Cs2MoCl5 (space group P4/mmm)
functional: DFT (r2SCAN)
remark: not the ground state; doubtful: two programs disagree under PBEsol
largest atomic spin magnetic moment: 2.255 μB

Cu3Au3Ga2 (space group Fmmm)
functional: PET-OMAD-S (machine-learned potential)
remark: doubtful: the cell and its end members may not have kept one structure
alloy formation enthalpy from the Pm-3m parent compounds Cu3Ga and Au3Ga: -1.462 meV/atom

Zn2CuAl (space group Cmmm)
functional: DFT (PBEsol)
remark: without LO-TO splitting
highest Γ-point phonon frequency: 306 cm⁻¹

Y3PdAg2 (space group P-3m1), on the lattice of Y3PdZn2
functional: r2SCAN+SOC
density of electronic states g(E) within roughly 0.2 eV on either side of the Fermi level: 0.604 states/eV per atom